DFT results

With rev-vdW-DF2//r2SCAN+rVV10, we obtain for the reaction [C4H7O2]* + MoCl5 → Cl* + [C4H7O2]MoCl4 at a full inhibitor layer of butanoic acid (bound by nPrCOOH + NH2* → C4H7O2* + NH3; 4.3 per nm²) on amorphous Si3N4 surface with 4.3 NH2 nm⁻² and 4.3 NH nm⁻² (simulation cell cross-section 1.16 nm²) (remark: not checked against measurements; a structure isn't fully relaxed; from a constrained structure, not a true saddle; its edge-sharing tetrahedra may be unusually reactive; one patch of a glass that a learned potential made; other bonds change too; the slab has a lower form) a ΔE‡ relative to the separated reactants of 3.66 eV. With HSE06-D3(BJ)//r2SCAN+rVV10, we obtain for the reaction O-H* + HfCp2Cl2 → O-Hf(C5H5)Cl2* + CpH (HfCp2Cl2 = dichlorobis(cyclopentadienyl)hafnium) at a full inhibitor layer of butanethiol (bound by BuSH + OH* → C4H9S* + H2O; 3.3 per nm²), less one molecule per cell, on a-HfO2 with a surface OH coverage of 6.7 per nm² (simulation cell cross-section 1.19 nm²) (remark: not checked against measurements; from a constrained structure, not a true saddle; one patch of a glass that a learned potential made) a ΔE‡ relative to the separated reactants of 0.28 eV, an activation barrier from the adsorbed state of 1.21 eV and a ΔE‡ shift of the TS level by the inhibitor (inhibited − uninhibited, best site on each) of 1.11 eV. With r2SCAN+rVV10, we obtain for the reaction O-H* + Ru(EtCp)(NC4H4) → O-Ru(EtCp)* + pyrrole (Ru(EtCp)(NC4H4) = (ethylcyclopentadienyl)(pyrrolyl)ruthenium) at a full inhibitor layer of acetic acid (bound by AcOH + OH* → C2H3O2* + H2O; 3.4 per nm²) on a-SiO2 with a surface OH coverage of 4.1 per nm² (simulation cell cross-section 1.45 nm²) (remark: not checked against measurements; from a constrained structure, not a true saddle; one patch of a glass that a learned potential made; the slab has a lower form) a ΔE‡ relative to the separated reactants of 1.63 eV, an activation barrier from the adsorbed state of 2.38 eV and a ΔE‡ shift of the TS level by the inhibitor (inhibited − uninhibited, best site on each) of 2.09 eV. With r2SCAN+rVV10, we obtain for the reaction HfCp(NMe2)3 → C11H22HfN3* + H* (by C-H scission; HfCp(NMe2)3 = (cyclopentadienyl)tris(dimethylamido)hafnium) at a full inhibitor layer of (dimethylamino)trimethylsilane (bound by SiMe3(NMe2) → SiC5H14N* + ½ H2; 2.0 per nm²) on clean W(110) surface (simulation cell cross-section 1.48 nm²) (remark: not checked against measurements; the inhibitors move aside, over an unknown barrier) a ΔE‡ relative to the separated reactants of 0.55 eV, an activation barrier from the adsorbed state of 1.23 eV, a ΔE‡ shift of the TS level by the inhibitor (inhibited − uninhibited, best site on each) of 3.76 eV and a reaction energy to the adsorbed products, relative to the separated reactants of -0.44 eV.